DFT results

## bixbyite indium oxide, Ir<sub>In</sub> defect, minimum-energy configuration at every charge state
r2SCAN results
remark: not checked against measurements
relaxation volume for q = +1, E<sub>F</sub> at the VBM: -5.0 Å³
charge-state +1 relaxation volume, Fermi level pinned to the conduction band edge: 0.4 Å³

## monoclinic hafnium oxide, Fe<sub>i</sub> defect, most stable configuration on the diffusion path
r2SCAN results
remark: a rival form or path lies close; not checked against measurements
relaxation volume for q = +3, E<sub>F</sub> at the VBM: 6.8 Å³
charge-state +3 relaxation volume, Fermi level pinned to the conduction band edge: 9.4 Å³

## aluminum nitride, C<sub>Al</sub> defect, minimum-energy configuration at every charge state
HSE06 results
remark: not checked against measurements
relaxation volume for q = +1, E<sub>F</sub> at the VBM: -12.7 Å³
charge-state +1 relaxation volume, Fermi level pinned to the conduction band edge: -5.7 Å³
change in formation energy per unit tensile biaxial strain in the (001) plane for charge state +1 with the Fermi level at the valence band maximum: 354 meV/%
first derivative of the defect formation energy with respect to tensile strain, [100] uniaxial stress, q = +1, Fermi level pinned at the top of the valence band: 126 meV/%

## cubic aluminum in Fm-3m, Li_Al at the (111) CTB
r2SCAN (VASP) results
ΔV<sub>rel</sub> at a site remote from the fault plane: 0.0 Å³

## zinc oxide, (Li<sub>Zn</sub>–V<sub>O</sub>) defect complex, minimum-energy configuration at every charge state
HSE06 results
remark: not checked against measurements
relaxation volume for q = -1, E<sub>F</sub> at the VBM: -9.4 Å³
charge-state -1 relaxation volume, Fermi level pinned to the conduction band edge: -12.0 Å³
change in formation energy per unit tensile biaxial strain in the (001) plane for charge state -1 with the Fermi level at the valence band maximum: 86 meV/%
dE_f/dε for uniaxial stress ∥ [100] (ε > 0 in tension, q = -1, E<sub>F</sub> = E<sub>VBM</sub>, min. over orientations): 12 meV/%
strain coefficient of the formation energy (tension positive) for uniaxial loading along [100] with free lateral relaxation, most positive over orientations, charge -1, Fermi level at E<sub>V</sub>: 48 meV/%

## silicon, substitutional vanadium impurity, minimum-energy configuration at every charge state
HSE06 results
remark: the spin is unsure
Ω<sub>rel</sub> at q = 0: 6.0 Å³
minimum dE_f/dε over defect orientations for biaxial tensile strain in the (001) plane, charge state 0: -62 meV/%
max. slope of formation energy vs. (001) biaxial tensile strain across orientational variants of the defect, charge 0: -16 meV/%
strain derivative of the defect formation energy for uniaxial stress along [110] (tensile strain positive), charge state 0, minimum over defect orientations: -29 meV/%
strain derivative of the defect formation energy for uniaxial stress along [110] (tensile strain positive), charge state 0, maximum over defect orientations: -7 meV/%

## Au in Fm-3m, Zn on Au's site
r2SCAN results
remark: the same calculation in PBEsol missed its lab check
V<sub>rel</sub>: -3.2 Å³
formation energy sensitivity to equibiaxial tensile strain in the (111) plane, ∂E<sub>form</sub>/∂ε: 17 meV/%
dE_f/dε (uniaxial stress ∥ [100], tensile ε > 0): 2 meV/%

## 4H-silicon carbide, (B<sub>Si</sub>–V<sub>Si</sub>) defect complex, most stable configuration on the diffusion path
DD-r2SCAN results
remark: a rival form or path lies close; not checked against measurements
Ω<sub>rel</sub> at q = 0: -13.4 Å³